Al5As3Sb2 in Imm2, (100) surface, 8.3 Å film | PBEsol+D3 (remark: doubtful: it includes the strain energy of another functional's geometry) | specific surface energy 0.84 J/m2
PbS2 in Pnnm, (100) face, 10.8 Å film | HISS (remark: doubtful: it includes the strain energy of another functional's geometry) | specific surface energy 0.34 J/m2
MgY2Rh3 in P-3m1, (10-10) face, 8.1 Å film | PET-OMat-S (machine-learned potential) | specific surface energy 1.39 J/m2
orthorhombic CoSe2 in Pnnm, (010) surface, 8.6 Å film | HSE06 (remark: doubtful: it includes the strain energy of another functional's geometry) | specific surface energy 0.38 J/m2
Nb6Cr7 in R-3m, (10-11) face, 8.3 Å film | HISS (remark: doubtful: it includes the strain energy of another functional's geometry) | specific surface energy 3.04 J/m2
HfPdCu in P4/mmm, (110) surface, 7.1 Å film | vdW-DF-C09 (remark: doubtful: it includes the strain energy of another functional's geometry) | specific surface energy 2.10 J/m2
Cd2STe in R3m, (11-20) surface, 8.7 Å film | PET-MAD-S 1.6 (machine-learned potential) | specific surface energy 0.27 J/m2
Cs4CrTe4 in I-42m, (110) face, 5.3 Å film | r²SCAN | specific surface energy 0.22 J/m2
TaPt2Si3 in Pmc21, (110) face, 10.0 Å film | r²SCAN | specific surface energy 1.92 J/m2
ScMoO2 in R-3m, (11-20) face, 4.5 Å film | vdW-DF-cx (remark: doubtful: it includes the strain energy of another functional's geometry) | specific surface energy 1.17 J/m2
Zr2N2O in I4/mmm, (101) surface, 11.3 Å film | LDA (remark: doubtful: it includes the strain energy of another functional's geometry) | specific surface energy 1.17 J/m2
Ru2NiCuAl4 in I4mm, (100) surface, 10.0 Å film | HSE06 (remark: doubtful: it includes the strain energy of another functional's geometry) | specific surface energy 2.13 J/m2
V2CoNi2Si4 in I4mm, (100) face, 3.8 Å film | HSE06 (remark: doubtful: it includes the strain energy of another functional's geometry) | specific surface energy 1.60 J/m2
LaNiSnSi in Cmcm, (001) face, 6.5 Å film | SOGGA (remark: doubtful: it includes the strain energy of another functional's geometry) | specific surface energy 1.34 J/m2
Zn5SSe2Te2 in I-4m2, (100) face, 4.1 Å film | LDA (remark: doubtful: it includes the strain energy of another functional's geometry) | specific surface energy 0.47 J/m2
TaNbMoMn in P4mm, (110) face, 13.2 Å film | HSE06 (remark: doubtful: it includes the strain energy of another functional's geometry) | specific surface energy 3.03 J/m2
NaAgF2 in C2/m, (100) face, 8.2 Å film | PBEsol | specific surface energy 0.20 J/m2
CaLa2Pd in Pnma, (110) face, 9.0 Å film | PBEsol | specific surface energy 1.03 J/m2
MgNiSi in P4/nmm, (100) surface, 3.8 Å film | PET-OMat-S (machine-learned potential) | specific surface energy 1.15 J/m2
Mn6Co5Ni in Immm, (001) face, 18.0 Å film | PBEsol | specific surface energy 2.77 J/m2
NaLiZnTe2 in P3m1, (11-20) face, 13.3 Å film | r2SCAN+SOC (remark: doubtful: it includes the strain energy of another functional's geometry) | specific surface energy 0.28 J/m2
CoSn2 in I4/mcm, (100) face, 12.6 Å film | PBEsol | specific surface energy 1.02 J/m2
PdPt2NiGe2 in P3m1, (11-20) face, 6.0 Å film | HISS (remark: doubtful: it includes the strain energy of another functional's geometry) | specific surface energy 1.61 J/m2
TaSn2 in P6222, (11-20) surface, 3.6 Å film | r²SCAN | specific surface energy 1.00 J/m2
Nb3Ag2 in I4/mmm, (110) face, 9.5 Å film | r2SCAN+D3(BJ) | specific surface energy 2.21 J/m2
La3Pd2Sn4 in C2/m, (010) face, 4.7 Å film | r2SCAN+SOC (remark: doubtful: it includes the strain energy of another functional's geometry) | specific surface energy 0.93 J/m2
ScAgSnS3 in Cmcm, (010) face, 6.8 Å film | GAM (remark: doubtful: it includes the strain energy of another functional's geometry) | specific surface energy 0.02 J/m2
YbAl2Ge2 in P-3m1, (0001) surface, 6.7 Å film | PET-OMat-S (machine-learned potential) | specific surface energy 0.82 J/m2
VAl12 in Im-3, (001) face, 11.3 Å film | LDA (remark: doubtful: it includes the strain energy of another functional's geometry) | specific surface energy 1.26 J/m2
D019 WIr3, (10-11) face, 12.9 Å film | PBEsol | specific surface energy 3.68 J/m2
Sc2Ti2Sn2N in I4/mmm, (001) surface, 22.1 Å film | r²SCAN | specific surface energy 0.73 J/m2
Ti3TaW4 in Cmm2, (100) face, 6.3 Å film | r²SCAN | specific surface energy 3.05 J/m2